Simulation summary

cubic Co3Si (#225), neutral antisite Si on the Co sublattice (SiCo) (next to 8 Co), 32-atom simulation cell | r²SCAN-L | density of states N(E) averaged over approximately E_F ± 0.4 eV: 0.674 states/eV per atom | spin polarization near the Fermi level: -34.18 % | net magnetic moment of the simulation cell (spin only): 25.59 μ_B | largest local spin magnetic moment μ_spin: 1.402 μ_B
monoclinic Sn5Ge2Si5 (#6), Si-site Al (AlSi) (site 4 of 5), doped with 10% aluminum | optPBE-vdW | density of states N(E) averaged over approximately E_F ± 0.4 eV: 0.165 states/eV per atom
HfTa5N6 (P-3m1) | MS0 | density of states N(E) averaged over approximately E_F ± 0.4 eV: 0.295 states/eV per atom
monoclinic Zn4Al (#12) | DFT-PBEsol | density of states N(E) averaged over approximately E_F ± 0.4 eV: 0.301 states/eV per atom | modulus of rigidity (Hill average): 16.53 GPa | modulus of elasticity (Hill average): 46.60 GPa | Poisson's ratio (Voigt–Reuss–Hill average): 0.409 | isotropic aggregate V_P: 4.054 km s⁻¹ | speed of sound (shear waves, polycrystal): 1.587 km s⁻¹
trigonal NbTi2SiC4 (#156), C-site Ge (GeC) (next to 3 Si and 1 Ti), on 1 of 16 sublattice sites | SOGGA | density of states N(E) averaged over approximately E_F ± 0.4 eV: 0.342 states/eV per atom
tetragonal LaCo2BP (#107), La-site K (KLa), on 1 of 5 sublattice sites | MS-B86bl | density of states N(E) averaged over approximately E_F ± 0.4 eV: 0.502 states/eV per atom
monoclinic Sr3Pt7Zn2 (#12) | hybrid DFT (HSE06) | density of states N(E) averaged over approximately E_F ± 0.4 eV: 0.350 states/eV per atom
monoclinic Zr2TaNb2Fe (#12) | hybrid DFT (HSE06) | density of states N(E) averaged over approximately E_F ± 0.4 eV: 0.576 states/eV per atom